Computed values

Within rev-vdW-DF2, the transition state for diffusion of H into the Mo(100) surface (1.3 H atoms/nm², between its most stable site up to 2.15 Å deep and that 2.15 to 4.3 Å deep) is found to have a wavenumber ν̃ of the lower of two localised H modes across the path in a static lattice of 1278 1/cm and a H vib. freq. (fixed host, higher of 2 modes ⊥ to path) of 2054 1/cm.